Computed values

crystal & symmetry & system & functional & result \\
\hline
La-Ni-Ag compound La$_{4}$Ni$_{2}$Ag$_{3}$ & P2/m, no. 10 & - & DFT (r2SCAN) & position of the reflectivity dip 420 nm; reflectivity at the dip wavelength 42 % \\
CdH$_{3}$SI$_{3}$ & Pm, no. 6 & - & r2SCAN+rVV10 shifted to the HSE06 gap & n (λ = 589 nm, E at 6° to a) 2.01; refractive index along the b axis at 589 nm 2.10; refractive index at 589 nm approximately along c* 2.16 \\
Mg-Au-Zn compound MgAu$_{5}$Zn & P4/mmm, no. 123 & - & DFT (r2SCAN) & volume-normalised absorption cross-section of a small spherical particle in water over 400–700 nm 26 μm²/μm³; volume-normalised absorption cross-section of a small spherical particle in water over 700–1350 nm 1.7 μm²/μm³ \\
W3Te4 & R-3 & - & r2SCAN+rVV10 & bare intraband plasma frequency ħω_p 1.08 eV; lowest of the three principal unscreened plasma energies 0.81 eV; solar absorptivity of the opaque material 61 %; T$_{vis}$ of a 10 nm film 36 %; avg. Im ε$_{inter}$ for λ from 800 to 2500 nm 16 \\
strontium scandium vanadium oxide (Sr$_{3}$ScV$_{2}$O$_{9}$) & P$\bar{3}$m1, no. 164 & - & r2SCAN+U & calculated band gap of the insulating spin channel 2.13 eV \\
cerium niobium oxide (Ce$_{5}$Nb$_{2}$O$_{12}$) & C2/m, no. 12 & - & r2SCAN+U & closest Nb–O contact distance 1.96 Å; closest Ce–O contact distance 2.41 Å \\
CuSb$_{3}$(PO$_{4}$)$_{6}$ & R3, no. 146 & - & DFT (r2SCAN) & size of the spin moment per copper atom with spin-orbit interaction included 1.14 μ_B; total spin mag. moment incl. SO coupling 2.00 μB per formula unit \\
Ni-Cu-Al compound NiCu$_{2}$Al$_{6}$ & Immm, no. 71 & - & DFT (r2SCAN) & elastic modulus c$_{44}$ 64.2 GPa; elastic modulus c$_{55}$ 54.1 GPa; elastic modulus c$_{66}$ 64.7 GPa \\
Ti-Mo-Co compound Ti$_{3}$MoCo$_{2}$ & P4/mmm, no. 123 & - & DFT (r2SCAN) & interband part of Im ε(ω) at a photon energy of 0.5 eV 65; interband part of Im ε(ω) at a photon energy of 0.75 eV 60; interband part of Im ε(ω) at a photon energy of 1 eV 48; interband part of Im ε(ω) at a photon energy of 1.25 eV 32; interband part of Im ε(ω) at a photon energy of 1.5 eV 27; interband part of Im ε(ω) at a photon energy of 2 eV 27 \\
rubidium silver iridium chloride RbAg2IrCl8 & P-1 & - & r2SCAN+rVV10 & total magnetic moment per atom 0.2 μB per atom \\
Ba-Ru-Pd-Ga compound Ba$_{2}$RuPdGa$_{6}$ & R$\bar{3}$m, no. 166 & 99Ru Mössbauer spectrum & DFT (r2SCAN) & Ru IS vs. Ru metal -0.35 mm/s; eQV_zz(Ru) 0.00 mm/s; V$_{zz}$ at the Ru nucleus -0.034 ×10²¹ V/m²; asymmetry parameter of the electric field gradient at Ru 0.00 \\
Nd$_{3}$AgSiSe$_{7}$ & P6$_{3}$, no. 173 & - & r2SCAN+rVV10 & splitting of the top two valence bands 0.00 eV \\
GaSCl & Pmn21 & - & r2SCAN+rVV10 & DOS effective mass m*$_{DOS}$ (holes) 3.6 m_0; VB effective density of states at 300 K 1.7e+20 per cm³; splitting of the top two valence bands 0.00 eV \\
Hf3Cu2Zn4 & C2/m & - & DFT (r2SCAN) & mean atoms-in-molecules (AIM) basin volume for Hf 15.1 Å³; mean atoms-in-molecules (AIM) basin volume for Cu 16.5 Å³; mean atoms-in-molecules (AIM) basin volume for Zn 16.5 Å³ \\
Ba-Pd-Zn compound Ba$_{2}$Pd$_{2}$Zn & Immm, no. 71 & - & DFT (r2SCAN) & bare intraband plasma frequency ħω_p 3.80 eV; lowest of the three principal unscreened plasma energies 2.97 eV; lowest bulk plasmon energy 6.99 eV; LSPR quality factor −ε′/ε″ (λ = 633 nm) 0.08; solar absorptivity of the opaque material 47 %; T$_{vis}$ of a 10 nm film 39 % \\
La-Mg-Co-Bi compound La$_{2}$MgCoBi & P4/mmm, no. 123 & - & r2SCAN+rVV10 & modulus of rigidity 35.3 GPa; elastic modulus (E) 88.0 GPa; transverse contraction ratio 0.24; ρ 7.11 g/cm³; bulk modulus (K) 57.3 GPa; A^U 0.12 \\
Ga2GeBr8 & C2/m & - & hybrid DFT (HSE06) & calculated band gap 3.6 eV \\
La-Ni-Zn-Ga compound La$_{2}$Ni$_{3}$ZnGa$_{4}$ & P$\bar{4}$m2, no. 115 & - & DFT (r2SCAN) & closest Ni–Ga contact distance 2.42 Å; closest Zn–Ga contact distance 2.50 Å; closest La–Ga contact distance 3.22 Å \\
La-Al compound LaAl$_{11}$ & I4$_{1}$/amd, no. 141 & - & DFT (r2SCAN) & elastic modulus c$_{11}$ 123 GPa; elastic modulus c$_{12}$ 67.4 GPa; elastic modulus c$_{13}$ 59.8 GPa; elastic modulus c$_{33}$ 114 GPa; elastic modulus c$_{44}$ 26.0 GPa; elastic modulus c$_{66}$ 33.9 GPa \\
C11H9Cl2N3O5 & P-1 & - & r2SCAN+rVV10 shifted to the HSE06 gap & long-wavelength refractive index 1.79; ε$_{inf}$ 3.20; index of refraction at 589 nm 1.84; birefringence in the long-wavelength limit 0.426; birefringence Δn at 589 nm 0.484; reciprocal dispersive power 19 \\
barium zirconium nitride (BaZr$_{5}$N$_{7}$) & Cmcm, no. 63 & - & DFT (r2SCAN) & V$_{zz}$ at the Ba nucleus -11.7 ×10²¹ V/m²; asymmetry parameter of the electric field gradient at Ba 0.32; abs(C$_{Q}$) for Ba 66.7 MHz; highest nuclear quadrupole resonance frequency of barium 33.9 MHz \\
Ra$_{5}$SiI$_{5}$ & C2/m, no. 12 & - & r2SCAN+rVV10 & 6d-projected local density of states at the Fermi level per eV per radium atom 0.72; 3p-projected local density of states at the Fermi level per eV per silicon atom 0.072; 5p-projected local density of states at the Fermi level per eV per iodine atom 0.024 \\
Zr-Ti-Bi compound Zr$_{6}$TiBi$_{2}$ & P$\bar{6}$2m, no. 189 & - & DFT (r2SCAN) & bare intraband plasma frequency ħω_p 1.40 eV; lowest of the three principal unscreened plasma energies 1.32 eV; lowest bulk plasmon energy 16.25 eV; LSPR quality factor −ε′/ε″ (λ = 633 nm) 0.08; solar absorptivity of the opaque material 44 %; T$_{vis}$ of a 10 nm film 25 % \\
YFe$_{2}$AsN & Cmcm, no. 63 & - & DFT (r2SCAN) & modulus of rigidity 73.1 GPa; elastic modulus (E) 186 GPa; transverse contraction ratio 0.27; ρ 6.83 g/cm³; bulk modulus (K) 134 GPa; A^U 0.12 \\
Ba2MgUO6 & Fm-3m & - & DFT (r2SCAN) & per-atom electron population of the occupied O(2p) states 4.9; barycentre of the filled part of the O 2p band referenced to the valence band edge E$_{v}$ -1.80 eV \\
C$_{4}$H$_{6}$HgN$_{8}$S$_{2}$ & P2$_{1}$/c, no. 14 & - & r2SCAN+rVV10 & c-axis hole effective mass 0.88 m_0; hole mass along the b-axis 8.2 m_0 \\
rubidium niobium vanadium chloride (RbNb$_{3}$VCl$_{11}$) & Pnma, no. 62 & - & r2SCAN+U & average spin moment per V atom including induced moments 2 μ_B \\
W-Pd-Zn compound WPd$_{9}$Zn$_{2}$ & P4/mmm, no. 123 & - & DFT (r2SCAN) & modulus of rigidity 67.3 GPa; elastic modulus (E) 180 GPa; transverse contraction ratio 0.34; ρ 12 g/cm³; bulk modulus (K) 184 GPa; A^U 0.89 \\
merwinite (tricalcium magnesium disilicate) & - & - & DFT (r2SCAN) & bulk modulus B 111 GPa \\
MnInBrCl$_{2}$ & P2$_{1}$/m, no. 11 & - & r2SCAN+U+rVV10 & m$_{e}$* at 2° from the ab-plane normal 1.3 m_0; effective electron mass m*$_{e}$ (⊥ to that direction) 0.48 m_0 \\
ordered Zr$_{0.8}$Ti$_{0.2}$N & I4/m, no. 87 & - & DFT (r2SCAN) & calculated band gap 0.0 eV \\
Cs2RbPaO4 & P2/m & - & DFT (r2SCAN) & conduction-band effective mass 0.64 m_0 \\